Calculated properties

Crystal, Space group, System, Method, Remark, Result
hexagonal BN, -, "N-site C, at the measured lattice, charge 0, spin 1/2, about D3h symmetry, nucleus: B with 3 N at 1.44 to 1.46 Å, 2.9 Å from the atom with the most spin, mean of 3 alike", HSE, in a test radical the isotropic part was over 25% off the all-electron value, principal ¹¹B hyperfine value (smallest in size) -0.70 MHz; principal ¹¹B hyperfine value (middle in size) -0.90 MHz; principal ¹¹B hyperfine value (largest in size) -2.35 MHz; core-polarization part of the isotropic ¹¹B hyperfine coupling -0.93 MHz
dissociation step *COH → *OH + *C on the (111) facet of Cu, -, -, optB88-vdW//rev-vdW-DF2, the same calculation in rev-vdW-DF2 missed its lab check, activation barrier from the adsorbed reactant 2.13 eV
Cu2O(100) with 5.6 bridging OH/nm² (model of native copper oxide), -, "reaction Ru(EtCp)(dmpd) → C14H19Ru* + H* (by C-H scission; Ru(EtCp)(dmpd) = (2,4-dimethylpentadienyl)(ethylcyclopentadienyl)ruthenium), 1.43 nm² supercell", optB88-vdW//r2SCAN+rVV10, r2SCAN+rVV10 missed its lab check on barriers, transition-state energy (relative to the separated reactants) 0.42 eV
the reaction AlH2(N(CH3)3)* → AlH(N(CH3)3)* + H* on Mo(110), -, -, r2SCAN+rVV10//rev-vdW-DF2, this method puts whole depositions too far uphill, reaction energy (each species adsorbed separately) -0.22 eV
low-density non-crystalline InGaZnO4 (mass density 5.53 g/cm³), -, "In atom (bonded to 5 O; 3.81 Å from the defect) at interstitial H (charge -1; as H on metal; nearest metals Zn at 1.6 Å, Zn at 1.7 Å, Zn at 2.9 Å, Zn at 3.1 Å and In at 3.3 Å)", HSE06 on r2SCAN geometries, "such values missed their lab check, which had only other elements; a learned potential made the glass; usually not the lowest form at this charge", quadrupole coupling C_Q of ¹¹⁵In 284 MHz
one Au atom on a free-standing trigonal-prismatic (1H) WSe2 monolayer with two adjacent Se top-bottom pairs missing, -, -, HSE06+rVV10 on r2SCAN+rVV10 geometries, the same calculation in r2SCAN+rVV10 missed its lab check, "binding energy (at its deepest site, against the free atom, positive if bound) 3.41 eV; energy relative to the free atom (at the transition state for passing through) -2.41 eV; energy relative to an adatom on the pristine sheet (at its deepest site) -2.60 eV; energy relative to an adatom on the pristine sheet (at the transition state for passing through) -1.60 eV"
"the first intermediate in the aqueous cleavage of the In-O bond of In(OH)2(H2O)-OGa(OH)2(H2O) (a cluster model of an oxide of In, Ga, Zn or Sn, such as IGZO or ITO) by H3PO4", -, "3 further explicit waters, etchant at 1 mol/L, a path on which the metal first binds the new group; at this point: with the bond whole and a new group other than water on the metal", ωB97M-V/SMD//B3LYP-D4, -, In-O Wiberg bond order (bond to the leaving group) 0.38; intrinsic atomic orbital charge on the central In 1.60 e; intrinsic atomic orbital charge on the leaving O -0.86 e
A-La2O3, -, "O self-interstitial, charge +1, spin 1/2, about Ci symmetry, nucleus: La with 7 O at 2.29 to 2.73 Å, 2.6 Å from the atom with the most spin, mean of 2 alike", HSE, this charge is never the stable one, net spin on the atom (in its Voronoi cell) 0.000 electrons; net p spin on the atom (in its PAW sphere) 0.001 electrons; net d spin on the atom (in its PAW sphere) -0.002 electrons
O vacancy in the vicinity of the a-InGaZnO4/a-SiO2 interface, -, "6.4 Å into the amorphous InGaZnO4 from interface 1, total charge +2, reaction: H in the O vacancy + H on a nearby anion → the vacancy + H2", r2SCAN + harmonic transition-state theory, "one path at one site in one model; the reactants have a lower arrangement; only H's modes are counted, with one too many at the saddle; no tunnelling; not checked against measurements", "kinetic isotope effect on the forward rate, hydrogen over deuterium (at 125 °C) 1.9; kinetic isotope effect on the forward rate, hydrogen over deuterium (at 400 °C) 1.3"
wurtzite GaN, "P63mc, no. 186", "defect pair of a Ga vacancy and Ga-site Al, in the lowest-lying minimum on its diffusion path", GGA-PBEsol, a rival form or path lies close; not checked against measurements, "relaxation volume (charge -3, Fermi level at the valence band top) 2.1 Å³; relaxation volume (charge -3, Fermi level at the conduction band bottom) -14.7 Å³"
gaseous TeO2(OH), -, name: hydroxodioxotellurium, binary-encounter-Bethe (BEB) theory on Hartree-Fock orbitals with an ωB97M-V threshold, not checked against measurements, total electron-impact ionization cross section at 100 eV 7.83 Å²; total electron-impact ionization cross section at 200 eV 6.65 Å²; total electron-impact ionization cross section at 500 eV 4.11 Å²; total electron-impact ionization cross section at 1000 eV 2.54 Å²
polar o-phase (Pca21) HfO2 (101) film with 8 layers of metal ions and vacuum on both sides, -, "c as the polar axis, uptake of 3 NH3 per surface in a 36 Å² cell", r2SCAN+rVV10, not checked against measurements; it may have no barrier to the lower form; some molecules are loosely bound and turn easily; sensitive to the arrangement of H; only metastable; the k-mesh can miss a band edge, "electron affinity (from the bulk band edge, polarization's positive face) -0.72 eV; electron affinity (from the bulk band edge, polarization's negative face) 1.78 eV"
"antipolar orthorhombic (Pbca) ZrO2 doped with 3.12 cat.% Ca, charge-compensated by oxygen vacancies on 1.56% of the O sites", -, "on a (111) polar-phase template at -1% epitaxial strain, in its own energetically favored orientation, one Zr31CaO63 quasirandom configuration", HSE06 on r2SCAN+rVV10 geometries, not checked against measurements, computed band gap (counting any defect levels) 5.22 eV
gas-phase dissociative ionization e⁻ + TaO(OMe)2 → TaO(OMe) + OCH3⁺ (rearranged) + 2 e⁻, -, -, ωB97M-V//ωB97X-D3(BJ), not checked against measurements; spin-contaminated, thermochemical threshold energy at 0 K 12.13 eV
Ge(111)-H surface, -, "reaction BH3(g) + H* → BH2* + H2(g) (exchange with a surface group; the two bonds swap partners) at a surface Ge atom, 1.25 nm² surface cell", r2SCAN+rVV10, not checked against measurements, reaction energy (from the separated reactants to the separated products) -0.06 eV
"monoclinic (P21/c) HfO2 with La on 6.25% of the cation sites, Gd on 6.25% of the cation sites and compensating vacancies on 3.12% of the O sites", -, "stress-free, one quasi-random Hf28La2Gd2O62 cell", HSE, -, mean static permittivity (at fixed strain) 18.4; lowest principal static permittivity (at fixed strain) 16.0; middle principal static permittivity (at fixed strain) 19.0; highest principal static permittivity (at fixed strain) 20.2
splitting of W(OH)Cl4* into co-products WCl4* and OH* on the (110) face of tungsten, -, -, harmonic transition-state theory on optB88-vdW//rev-vdW-DF2, the same calculation in rev-vdW-DF2 missed its lab check on barriers, "log10 of the forward rate constant in s⁻¹ (200 °C) 11.6; log10 of the forward rate constant in s⁻¹ (300 °C) 11.9; log10 of the forward rate constant in s⁻¹ (400 °C) 12.1; log10 of the backward rate constant in s⁻¹ (300 °C, per site at unit coverages) 7.1"
"2H-WS2:Br (P63/mmc, [Br] = 5.7×10²⁰ cm⁻³, 1.56% of S sites)", -, "ordered uncharged dopants in a bulk layered crystal, r2SCAN+rVV10-optimized lattice of the undoped material, spin-orbit effects ignored", TASK on r2SCAN+rVV10 geometries, not checked against measurements; its carriers are neither clearly free nor bound, shift of the valence band edge on doping (aligned at the host's cores) -0.021 eV; spectral weight kept by the valence band edge 99 %; share of the valence band edge on Br 0.1 %; spin splitting of the valence band edge (minority minus majority) 0.022 eV
amorphous Ga2O3, -, "Ga atom (neighbours O at 1.85, 1.88, 1.90 and 1.97 Å; nearest metal Ga at 2.71 Å; 1.87 Å from the defect) at an O vacancy (charge +1; the missing O was bonded to 3 Ga; nearest metals Ga at 1.8 Å, Ga at 1.9 Å, Ga at 2.6 Å, Ga at 3.1 Å and Ga at 3.5 Å)", LAK on r2SCAN geometries, a learned potential made the glass; this form is never the stable one in HSE06, net s spin on the atom (in its PAW sphere) 0.016 electrons; net p spin on the atom (in its PAW sphere) 0.021 electrons; net d spin on the atom (in its PAW sphere) 0.010 electrons
substitutional Ru at the Mo site 2.4 Å below the Si-terminated (10-11) surface of hexagonal MoSi2, -, -, r2SCAN+rVV10 on rescaled rev-vdW-DF2 geometries, the same calculation in rev-vdW-DF2 missed its lab check on pure metals, "substitution energy (Ru taken from solid Ru, Mo returned to solid Mo) -0.35 eV; segregation energy (from the like site 4.6 Å deep, negative if this site is favored) -0.49 eV"
monoclinic ZrO2, -, "H interstitial, charge -1, C1 symmetry, local vibrational mode: the highest of 3", HSE06 at r2SCAN's lattice, -, harmonic wavenumber 1435 cm-1
gas-phase reaction SiH3(SiCl3) → SiH3 + SiCl3, -, -, ωB97M(2)//PBE0-D3(BJ), -, bond dissociation enthalpy at 298 K 326.7 kJ/mol
forward step Ni(CH3NC(CH3)NCH2)* → Ni* + CH3NC(CH3)NCH2* on the mixed Ni/Si-terminated NiSi(111) surface, -, -, rev-vdW-DF2, this method missed its lab check; the saddle has no imaginary mode on a rigid slab, activation barrier from the adsorbed reactant 0.81 eV
O-vacancy defect in a-In-Ga-Zn-O of metal composition In:Ga:Zn = 1:3:6 (atomic), -, model 3 (154 atoms/cell), HSE06 + transition-state theory with r2SCAN prefactors, a learned potential made the glass; not checked against measurements, "log10 of the defect's diffusivity in cm²/s (at 100 °C, Fermi level at the conduction band minimum, with trapping at charge 0) -24.1; log10 of the defect's diffusivity in cm²/s (at 200 °C, Fermi level at the conduction band minimum, with trapping at charge 0) -18.9; log10 of the defect's diffusivity in cm²/s (at 300 °C, Fermi level at the conduction band minimum, with trapping at charge 0) -15.4; log10 of the defect's diffusivity in cm²/s (at 400 °C, Fermi level at the conduction band minimum, with trapping at charge 0) -13.0"